Li6 O6 Te1 in No. 148, +1.2% biaxial strain in the (0001) plane / HSE06@PBE / calculated E_g 4.85 eV
ordered NaCl0.5I0.5 in No. 38, on the lattice of In2ClI / rev-vdW-DF2 / average nearest-neighbor distance 2.871 angstrom / average distance from the Na site to the atoms in its nearest-neighbour shell 3.493 angstrom